Simulation summary

Formula	Theory	Equilibrium interface separation d_eq [Å]
SrF2(111)/Ca(111) interface	r2SCAN+rVV10	2.29
anatase-structured TiO2(001)/Sb(0001) interface	r2SCAN+rVV10	2.69
MgF2(100)/Al(111) interface	r2SCAN+rVV10	2.54
NaF(001)/Sb(0001) interface	r2SCAN+rVV10	3.55
NaTaO3(010)/Pt(111) interface	r2SCAN+rVV10	2.26
Ta2O5(110)/Ru(0001) interface	r2SCAN+rVV10	2.11
brookite-structured TiO2(110)/Ru(0001) interface	r2SCAN+rVV10	1.90
Sr-ended SrHfO3(101)/Pt(111) interface	r2SCAN+rVV10	2.48
CaF2(111)/NiAl(110) interface	r2SCAN+rVV10	2.26
polar orthorhombic hafnia-structured ZrO2(210)/W(110) interface	r2SCAN+rVV10	1.88
NaF(001)/Au(111) interface	r2SCAN+rVV10	3.00
CaF2(110)/Sn(100) interface	r2SCAN+rVV10	3.04
LiCl(001)/Rh(111) interface	r2SCAN+rVV10	2.69
Os(0001) on HfO2(−111) (baddeleyite structure)	r2SCAN+rVV10	1.59
La2O3(0001)/Ir(111) interface	r2SCAN+rVV10	2.26
Ir(111) on BeAl2O4(100) (olivine structure)	r2SCAN+rVV10	2.10
SrHfO3(001)/Ir(001) interface	r2SCAN+rVV10	1.95
MgF2(110)/Al3Sc(111) interface	r2SCAN+rVV10	2.10
MgO(110)/Al3Sc(111) interface	r2SCAN+rVV10	2.12
TiO2-ended SrTiO3(001)/Pt(001) interface	r2SCAN+rVV10	2.10
Ta2O5(100)/Pb(001) interface	r2SCAN+rVV10	2.70
corundum-structured Ga2O3(0001)/Cu(111) interface	r2SCAN+rVV10	1.89
Pt(111) on LiF(001) (rock salt structure)	r2SCAN+rVV10	2.90
quartz-structured GeO2(0001)/Ni(001) interface	r2SCAN+rVV10	1.60
rutile-structured TiO2(110)/Pt(001) interface	r2SCAN+rVV10	1.75
Al3Sc(111) on BeAl2O4(100) (olivine structure)	r2SCAN+rVV10	1.86
ZnGa2O4(001)/W(110) interface	r2SCAN+rVV10	1.89
Ca-ended CaSnO3(010)/Cu(001) interface	r2SCAN+rVV10	2.21
Li3PO4(110)/Ag(111) interface	r2SCAN+rVV10	2.52
NaTaO3(001)/Ir(111) interface	r2SCAN+rVV10	1.98
YF3(111)/Ag(001) interface	r2SCAN+rVV10	2.08
Sc2O3(110)/Ag(001) interface	r2SCAN+rVV10	2.20